With r²SCAN, we obtain for C solutes at the symmetric Σ11 (113)[1-10] tilt boundary in fcc Cu (interstitial dopant, areal concentration 1.18×10¹⁸ m⁻²) a shortest C-Cu contact of 1.98 Å, a carbon solute charge by Bader partitioning of -1.03 e and an expansion normal to the boundary relative to the clean boundary of 0.05 Å.